PBEsol gives Ba-site-substituted BaTiO₃ in the perovskite structure (6 Pb per 8 f.u.) (SQS, no configurational averaging, zero stress, space group: P4mm) (remark: not checked against measurements) a lowest zone-center optical phonon (40-atom cell, no LO-TO splitting) of 53 cm-1 and a highest zone-center optical phonon (40-atom cell, no LO-TO splitting) of 804 cm-1. PBEsol gives (Nd, Al) co-substituted perovskite SrTiO₃ (6 Nd on Sr sites and 6 Al on Ti sites per 8 formula units) (one quasi-random cell, stress-free, space group Amm2) (remark: not checked against measurements) a lowest zone-center optical phonon (40-atom cell, no LO-TO splitting) of 21 cm-1 and a highest zone-center optical phonon (40-atom cell, no LO-TO splitting) of 803 cm-1. PBEsol gives Ruddlesden-Popper Sr₄Ti₃O₁₀ with 2 Sr replaced by Ba per 2 formula units (most stable configuration found, cell and ions fully relaxed, Cm symmetry) (remark: not checked against measurements) a lowest zone-center optical phonon (34-atom cell, no LO-TO splitting) of 49 cm-1 and a highest zone-center optical phonon (34-atom cell, no LO-TO splitting) of 798 cm-1.